Computed values

ReOF2 (C2/m), sheet, 2 layers / DFT (LDA) (remark: doubtful) / vacuum work function: 7.37 eV
ordered Ge0.4Si0.6C, P-for-Si substitution (P_Si) (site 2 of 3) in a sheet, sublattice concentration 1/12 / r2SCAN+SOC (remark: doubtful) / vacuum work function: 4.47 eV